Calculated properties

Q: What does r2SCAN give for Sc₄Ga₃Si₅ (space group Cm)?
A: The ΔH_f is -0.46 eV atom⁻¹.

Q: What does r2SCAN+rVV10 give for Zr3B4 (space group Immm)?
A: The ΔH_f is -0.90 eV atom⁻¹.

Q: What does HSE06+D3 give for SrOCl (space group C2/m) (on the lattice of CaOCl)?
A: The lowest Γ-point phonon frequency excluding acoustic modes (imaginary reported as negative) is 84.18 1/cm.

Q: What does PET-OMat-S+D3(BJ) (machine-learned potential) give for NaCaAs (space group F-43m)?
A: The atomic volume is 26.7 Å³/atom.

Q: What does TM give for TaBiO₅ (space group C2/c)?
A: The atomic volume is 16.6 Å³/atom.

Q: What does PET-MAD-S 1.6 (machine-learned potential) give for VNbN₂ (space group Pmm2)?
A: The lowest Γ-point phonon frequency excluding acoustic modes (imaginary reported as negative) is 258.6 1/cm.

Q: What does PBEsol+SOC give for Ti (space group Pm3̄n)?
A: The mean density of states in a window of roughly ±0.2 eV centred on E_F is 2.354 states/eV per atom, the largest local spin magnetic moment μ_spin is 0.440 μ_B and the maximum magnitude of the site-projected orbital moment is 0.007 μ_B.

Task: estimate the LAK result for Ti₂SiGe (space group Amm2).
Answer: ΔH_f -0.59 eV atom⁻¹

Q: What does optB86b-vdW give for InGaI6 (space group C2) (remark: doubtful: it includes the strain energy of another functional's geometry)?
A: The ΔH_f is -0.79 eV atom⁻¹.

Q: What does LDA give for KLi₂SeCl (space group I4mm)?
A: The atomic volume is 21.0 Å³/atom.

Q: What does rVV10 give for HfMoS₄ (space group Pm)?
A: The atomic volume is 20.1 Å³/atom.

Q: What does r2SCAN+D3(BJ)-ATM give for Cs₂TeO₄ (space group I4̄2m)?
A: The ΔH_f is -1.48 eV atom⁻¹.

Q: What does r2SCAN give for SrGeF6 (space group R-3m)?
A: The effective mass of electrons is 0.59 m_0.

Q: What does SevenNet-0 (machine-learned potential) give for SrLaPS (space group R3m)?
A: The bulk modulus is 56 GPa.

Task: estimate the PBEsol+D3(BJ) result for CsGeO₆I (space group P312).
Answer: lowest Γ-point phonon frequency excluding acoustic modes (imaginary reported as negative) 58.66 1/cm, ε_∞ (isotropic average) 3.189, n_∞ (orientational average) 1.786 and birefringence (n_e − n_o) -0.206

Task: estimate the HSE06 result for Y₄Ir₃Pd (space group P4/mmm).
Answer: ΔH_f -0.97 eV atom⁻¹